First-principles data

Crystal	Symmetry	System	Method	Magnetic moment of Cr at the site nearest the fault plane [μB]	Magnetic moment of the chromium atom at a site remote from the fault plane [μB]
hexagonal Hf	P6₃/mmc	Cr substituting for Hf at the I2 intrinsic stacking fault on (0001)	r2SCAN	3.65	3.57